DFT results

| Formula | Space group | Case | Method | Remark | Lowest optical-branch frequency at the BZ center (negative for an imaginary mode) [1/cm] |
|---|---|---|---|---|---|
| trigonal ordered In0.5Ga0.5N | P3m1, #156 | uniaxial strain ∥ [1-100]: +1.5% | GFN1-xTB (tight binding) | - | 78.59 |
| tetragonal Pb4SnTe5 | I4/mmm, #139 | - | GFN1-xTB (tight binding) | - | 21.62 |
| Mn3AuZn2 | Cmmm | - | MACE-MPA-0 (machine-learned potential) | - | 87.81 |
| rutile SnO2 | - | (110)-plane biaxial strain: +1.5%, cell clamped out of plane | PET-MAD-S 1.6+D3(BJ) (machine-learned potential) | - | 130.6 |
| orthorhombic ordered W0.25Mo0.75S2 | Imm2, #44 | - | PET-OMat-S+D3(BJ) (machine-learned potential) | - | 26.42 |
| tetragonal KScTi2O6 | P4/mmm, #123 | - | r2SCAN meta-GGA | - | -264.5 |
| orthorhombic Pb4C3Ge | Amm2, #38 | - | PET-OMAD-S (machine-learned potential) | - | 39.58 |
| trigonal Cu2GaAlO4 | P-3m1, #164 | - | MACE-MPA-0 (machine-learned potential) | - | 62.41 |
| monoclinic La8N4Te3Se3 | Pm, #6 | - | MACE-MPA-0 (machine-learned potential) | - | 22.84 |
| Zn2NCl | P3m1 | +3% biaxial strain in the (0001) plane | PBE+D3(BJ) | - | 68.60 |
| monoclinic ScLuF6 | P2/m, #10 | - | SevenNet-l3i5 (machine-learned potential) | - | -69.24 |
| PtS2 | - | sheet, on the lattice of PtSe2 | PET-OMAD-S+D3(BJ) (machine-learned potential) | - | 296.2 |
| A-La2O3 | - | uniaxial strain ∥ [11-20]: +3% | MACE-MPA-0 (machine-learned potential) | - | 91.13 |
| tetragonal KCoO2 | I-4, #82 | - | PET-OMat-S (machine-learned potential) | - | -50.77 |
| monoclinic LaY2LuO6 | Cm, #8 | - | MACE-MPA-0 (machine-learned potential) | - | 68.83 |
| Ta2SiN | P4/mmm | - | PET-OMat-S (machine-learned potential) | - | -186.8 |
| trigonal InAlPAs | P3m1, #156 | - | DFT (PBEsol) | - | 63.66 |
| orthorhombic Fe2MnNiB2 | Fmm2, #42 | - | PET-OMat-S (machine-learned potential) | - | 91.46 |
| hcp Sc | P63/mmc | at 6 GPa | MACE-MPA-0 (machine-learned potential) | - | 156.8 |
| 2H-WSe2 | - | +3% equibiaxial strain in (0001) | GFN1-xTB (tight binding) | - | 20.54 |
| NaHF2 | R-3m | -1.2% uniaxial strain along [0001] | PBE+D3(BJ) | doubtful | 159.8 |
| rhombohedral CdHgSeTe | R3m, #160 | at 3 GPa | DFT-LDA | - | 15.60 |
| monoclinic Co3Cd4 | C2/m, #12 | - | PET-OMat-S (machine-learned potential) | - | 47.77 |
| monoclinic GeSiN2O | Cc, #9 | - | MACE-MPA-0 (machine-learned potential) | - | 156.0 |
| trigonal ordered Cd0.5Zn0.5O | P3m1, #156 | -1% equibiaxial strain in (0001) | DFT (PBEsol) | - | 58.58 |
| hexagonal MoSSe | P-6m2, #187 | -2.4% equibiaxial strain in (0001) | PBE+D3(BJ) | - | 36.61 |
| ZnSiO3 | C2/m | +3% uniaxial strain along [010], other dimensions held | DFT (PBE) | - | 58.60 |
| BAs | P-6m2 | - | DFT-LDA | - | -36.76 |
| Fe2Co3Au3 | P4mm | - | EAM (force field) | doubtful: it relaxed to a cell whose proportions differ from the given one's by over 8% | 83.36 |
| tetragonal Zr3GeO8 | P4/mmm, #123 | - | rigid-ion Morse (force field) | - | -183.1 |
| rhombohedral Ta5Al2C3 | R-3m, #166 | - | PET-OMat-S (machine-learned potential) | - | 54.65 |
| trigonal Au3Ag2 | P-3m1, #164 | - | SevenNet-0 (machine-learned potential) | - | 25.98 |